{"formula": "ZnFe2(SeO3)4", "sg": "Pc", "case": "(010) surface, ending in 2 O over Se, from the bulk band edges", "xc": "r2SCAN+U", "E_vac − E_VBM [eV]": 7.49}